Crystal & Space group & System & Functional & WF [eV] \\
\hline
FeSbSe & P2$_1$/c & (010)-oriented surface, thickness t = 9.0 Å & DFT (PBEsol) & 4.70 \\